KErH2 in P-3m1, on the lattice of KLaH2 | PBEsol | mean distance to the closest neighbouring atom: 2.530 Å | average Er-site bond length (6 nearest neighbors): 2.293 Å